When LaYCl6 in P-6 is calculated with PBE0 (remark: doubtful: it includes the strain energy of another functional's geometry), the formation energy referenced to the P63/m phases of LaCl<sub>3</sub> and YCl<sub>3</sub> is 11.52 meV per atom.